Computed values

Task: estimate the r²SCAN result for Ti<sub>2</sub>Fe<sub>3</sub> (I4/mmm).
Answer: mean interband ε″ (800–2500 nm) 36